Computed values

monoclinic ZrO2, H_i-Nb_Zr complex, charge +1, spin 1/2, about C1 symmetry, nucleus: Zr with 7 O at 2.05 to 2.26 Å, 3.41 Å from the atom with the most spin / PBEsol on HSE06 geometries (remark: hardly checked against measurements for such a metal; the isotropic part lacks core polarization) / ⁹¹Zr anisotropic hyperfine coupling constant b (A∥ = a + 2b): 0.52 MHz